DFT results

## gas-phase WH(CH<sub>3</sub>)<sub>5</sub> + SiH<sub>4</sub> ligand-exchange product complex before dissociation into WH<sub>2</sub>(CH<sub>3</sub>)<sub>4</sub> and SiH<sub>3</sub>CH<sub>3</sub>, multiplicity = 1
ωB97X-D3(BJ) results
Mayer bond order for the additional inter-reactant H-Si bond: 0.28
sum of Hirshfeld charges on the atoms of the first reactant: -0.01 e

## product complex of the gas-phase silylation TaH3Cp2 + SiH4 → TaH3(SiH3)Cp + CpH, multiplicity = 1
ωB97X-D3(BJ) results
Mayer BO (H-Si, longer additional reactant–reactant bond): 0.41
sum of Hirshfeld charges on the atoms of the first reactant: 0.03 e